Calculated properties

crystal & space group & functional & mean atomic volume [Å³/atom] \\
\hline
Fe2 Si1 Ta3 & #2 & DFT-r2SCAN & 14.5 \\